First-principles data

formula & case & theory & remark & outward kinetic energy left to the Cu once it has escaped (estimated after a recoil of 9.283 eV) [eV] & outward kinetic energy left to the Cu once it has escaped (estimated after a recoil of 10.36 eV) [eV] \\
\hline
bare Cu(100) & recoil ejection of Cu from the surface, kick 50° from the outward normal at a random open azimuth to the Cu atom, which has 8 Cu-Cu bonds to the surface and is outermost, 1.01 nm² cell at 0 K & r²SCAN molecular dynamics & not checked against measurements & 0.30 & 0.87 \\